DFT results

Compound, System, Method, Remark, C_Q(⁶⁷Zn) [MHz], net unpaired spin inside the atomic Voronoi polyhedron [electrons]
zinc monoxide, "Li–vacancy complex (Li_Zn–Vac_O), charge 0, spin 1/2, about Cs symmetry, nucleus: Zn with 3 O at 1.93 to 1.94 Å, 3.27 Å from the atom with the most spin", PBEsol on HSE06 geometries, this charge is never the stable one, 43.6, 0.141